Simulation summary

## CsKCa$_{2}$Sb$_{2}$ [P4mm]
r2SCAN+rVV10 results
mean on site force constant (Cs): 25 N/m
mean on site force constant (K): 13 N/m
mean on site force constant (Ca): 71 N/m
mean on site force constant (Sb): 66 N/m

## Ba$_{9}$Ge$_{4}$O [I4/m]
DFT-r2SCAN results
mean on site force constant (Ba): 47 N/m
mean on site force constant (Ge): 48 N/m
mean on site force constant (O): 48 N/m

## NiAsO4 [I41md]
r2SCAN+U results
mean on site force constant (Ni): 404 N/m
mean on site force constant (As): 443 N/m
mean on site force constant (O): 261 N/m

## Ge3TeSe2 [P3m1]
r2SCAN+rVV10 results
mean on site force constant (Ge): 66 N/m
mean on site force constant (Te): 96 N/m
mean on site force constant (Se): 69 N/m

## LiGaRh$_{4}$O$_{8}$ [F-43m]
DFT-r2SCAN results
mean on site force constant (Li): 60 N/m
mean on site force constant (Ga): 271 N/m
mean on site force constant (Rh): 514 N/m
mean on site force constant (O): 240 N/m

## cadmium(II) chloride (CdCl$_{2}$) [R-3m]
r2SCAN+rVV10 results
mean on site force constant (Cd): 92 N/m
mean on site force constant (Cl): 69 N/m

## ordered Sn$_{0.75}$Ge$_{0.25}$ [P-4m2]
DFT-r2SCAN results
mean on site force constant (Sn): 137 N/m
mean on site force constant (Ge): 131 N/m

## La$_{3}$TiSb$_{5}$ [P6$_{3}$/mcm]
r2SCAN+rVV10 results
mean on site force constant (La): 95 N/m
mean on site force constant (Ti): 104 N/m
mean on site force constant (Sb): 94 N/m

## SrSnS3 [Cmcm]
DFT-r2SCAN results
mean on site force constant (Sr): 79 N/m
mean on site force constant (Sn): 150 N/m
mean on site force constant (S): 101 N/m

## Cs2WO4 [Pnma]
DFT-r2SCAN results
mean on site force constant (Cs): 31 N/m
mean on site force constant (W): 1073 N/m
mean on site force constant (O): 254 N/m

## BaCuInF$_{7}$ [C2/c]
DFT-r2SCAN results
mean on site force constant (Ba): 92 N/m
mean on site force constant (Cu): 254 N/m
mean on site force constant (In): 346 N/m
mean on site force constant (F): 109 N/m

## Zn2P2Se6 [R-3]
r2SCAN+rVV10 results
mean on site force constant (Zn): 46 N/m
mean on site force constant (P): 295 N/m
mean on site force constant (Se): 123 N/m

## 2H-SiC [P63mc]
DFT-r2SCAN results
mean on site force constant (Si): 420 N/m
mean on site force constant (C): 405 N/m

## stannite Cu2CdSnS4 [I-42m]
DFT-r2SCAN results
mean on site force constant (Cu): 55 N/m
mean on site force constant (Cd): 93 N/m
mean on site force constant (Sn): 206 N/m
mean on site force constant (S): 137 N/m

## ordered Hg$_{0.25}$Zn$_{0.75}$Se [Pmn2$_{1}$]
r2SCAN+rVV10 results
mean on site force constant (Hg): 75 N/m
mean on site force constant (Zn): 99 N/m
mean on site force constant (Se): 135 N/m

## MgMo2O4 [Fd-3m]
r2SCAN+U results
mean on site force constant (Mg): 179 N/m
mean on site force constant (Mo): 359 N/m
mean on site force constant (O): 209 N/m

## SrBi$_{2}$O$_{4}$ [I4$_{1}$]
DFT-r2SCAN results
mean on site force constant (Sr): 77 N/m
mean on site force constant (Bi): 251 N/m
mean on site force constant (O): 128 N/m

## KHg(CN)2Cl·H2O [Pnma]
r2SCAN+rVV10 results
mean on site force constant (Cl): 37 N/m

## CaZn$_{13}$ [Fm-3c]
DFT-r2SCAN results
mean on site force constant (Ca): 35 N/m
mean on site force constant (Zn): 90 N/m

## Ca$_{2}$MnTa$_{2}$O$_{8}$ [C2/c]
r2SCAN+U results
mean on site force constant (Ca): 166 N/m
mean on site force constant (Mn): 106 N/m
mean on site force constant (Ta): 554 N/m
mean on site force constant (O): 215 N/m

## Ba6As3O [Cmc21]
r2SCAN+rVV10 results
mean on site force constant (Ba): 60 N/m
mean on site force constant (As): 56 N/m
mean on site force constant (O): 70 N/m

## Y$_{2}$Te$_{4}$O$_{11}$ [C2/c]
DFT-r2SCAN results
mean on site force constant (Y): 205 N/m
mean on site force constant (Te): 466 N/m
mean on site force constant (O): 203 N/m

## tantalum diboride (TaB$_{2}$) [I4$_{1}$/amd]
DFT-r2SCAN results
mean on site force constant (Ta): 266 N/m
mean on site force constant (B): 241 N/m

## CsTlY2S4 [P-6m2]
r2SCAN+rVV10 results
mean on site force constant (Cs): 42 N/m
mean on site force constant (Tl): 27 N/m
mean on site force constant (Y): 133 N/m
mean on site force constant (S): 92 N/m

## Ag$_{3}$GeP$_{7}$ [P2$_{1}$/m]
DFT-r2SCAN results
mean on site force constant (Ag): 72 N/m
mean on site force constant (Ge): 121 N/m
mean on site force constant (P): 202 N/m

## demicheleite-(Br) (bismuth sulfide bromide)
r2SCAN+rVV10 results
mean on site force constant (Bi): 107 N/m
mean on site force constant (S): 117 N/m
mean on site force constant (Br): 42 N/m

## Rb2TlBi [P21/m]
r2SCAN+rVV10 results
mean on site force constant (Rb): 21 N/m
mean on site force constant (Tl): 45 N/m
mean on site force constant (Bi): 52 N/m

## Bi2S3 [R-3m]
r2SCAN+rVV10 results
mean on site force constant (Bi): 98 N/m
mean on site force constant (S): 78 N/m

## ilmenite-type NiMnO$_{3}$
r2SCAN+U results
mean on site force constant (Ni): 206 N/m
mean on site force constant (Mn): 469 N/m
mean on site force constant (O): 248 N/m

## BiMnO(PO$_{4}$) [P-1]
r2SCAN+U results
mean on site force constant (Bi): 229 N/m
mean on site force constant (Mn): 134 N/m
mean on site force constant (P): 961 N/m
mean on site force constant (O): 285 N/m

## Rb$_{2}$PdF$_{6}$ [Fm-3m]
DFT-r2SCAN results
mean on site force constant (Rb): 33 N/m
mean on site force constant (Pd): 820 N/m
mean on site force constant (F): 137 N/m

## SrPb$_{2}$O$_{2}$Se [P2$_{1}$/m]
DFT-r2SCAN results
mean on site force constant (Sr): 90 N/m
mean on site force constant (Pb): 149 N/m
mean on site force constant (O): 136 N/m
mean on site force constant (Se): 50 N/m